Computed values

1. (benzene)(1,3-cyclohexadiene)ruthenium adsorbed on bare Mo(110), adsorbed as the whole molecule, 0.89 per square nanometre: r²SCAN+rVV10 (remark: partly dissociated, with a bond stretched by over 18%) largest Δd(Ru-C) on adsorption 2.298 Å, largest Δd(C-H) on adsorption 0.063 Å